DFT results

When Nb3Mo3Pt2 (R32) is calculated with SevenNet-0 (machine-learned potential), the polycrystalline shear wave velocity is 1.872 km/s and the Debye temperature derived from elastic moduli is 247.3 K.

We ran SevenNet-l3i5 (machine-learned potential) on intermetallic Zr4PtIn2Ga (I4/mmm) (remark: doubtful: it relaxed to a cell whose proportions differ from the given one's by over 8%) and found that its polycrystalline shear wave velocity is 1.585 km/s and its Debye temperature derived from elastic moduli is 195.4 K.

We ran SevenNet-0 (machine-learned potential) on ordered Zr0.5Ti0.5Fe2Zn20 (F-43m) and found that its polycrystalline shear wave velocity is 1.831 km/s and its Debye temperature derived from elastic moduli is 251.8 K.

When Zn3CdHgSeTe4 (Pm) is calculated with PET-OMat-S (machine-learned potential), the polycrystalline shear wave velocity is 1.745 km/s and the Debye temperature derived from elastic moduli is 184.7 K.